First-principles data

Q: What does HISS give for the point defect Re_Al in α-Al2O3 (R-3c, No. 167) (spin magnetic moments of 1 and 2 μB in charge states +3 and +2, respectively)?
A: The total mass-weighted distortion ΔQ (+3/+2) is 1.17 amu^½ Å and the max. atomic displacement, +3/+2 is 0.12 angstrom.

Task: estimate the HSE result for the (V_N–V_Al) defect complex in 2H-AlN (total magnetic moment 1 μB for q = +1 and 0 μB for q = 0, metastable configuration at q = 0).
Answer: total mass-weighted distortion ΔQ (+1/0) 1.22 amu^½ Å and max. atomic displacement, +1/0 0.11 angstrom